{"compound": "Zn₃IrTi₄", "space_group": "P4/mmm, no. 123", "method": "r²SCAN", "DOS at the Fermi level [per eV per atom]": 0.58}
{"compound": "Ca8Ag2Au", "space_group": "C2/m", "method": "r²SCAN", "DOS at the Fermi level [per eV per atom]": 0.71}
{"compound": "Au₁₄AgPt", "space_group": "Amm2, no. 38", "method": "r²SCAN", "DOS at the Fermi level [per eV per atom]": 0.36}
{"compound": "GaIn₂La₃", "space_group": "P3̄m1, no. 164", "method": "r²SCAN", "DOS at the Fermi level [per eV per atom]": 0.44}